Simulation summary

With r2SCAN meta-GGA, we obtain for CuAuSeS3 (space group #11) a valence-band separation Ev1 − Ev2 of 0.23 eV.
Calculations on MgZr4O9 (space group #12) with r2SCAN meta-GGA yield a Bader volume averaged over Mg sites of 5.4 Å^3, a Bader volume averaged over Zr sites of 10.0 Å^3 and a Bader volume averaged over O sites of 13.3 Å^3.
Calculations on Na2CeSbSe4 (space group P2/m) with r2SCAN+rVV10 yield a mean atomic volume of 26 A^3/atom.
Calculations on NiCo3O8 (space group #12) with HSE06 hybrid DFT yield a calculated electronic band gap of 2.5 eV.